First-principles data

## LaIrIn2 [Cmcm], (010) surface, 15.3 Å film
r2SCAN+SOC results
surface formation energy: 0.90 J m-2

## LiFeSi2O6 [C2/c]
HSE06 results
remark: not the ground state
formation enthalpy: -2.54 eV atom⁻¹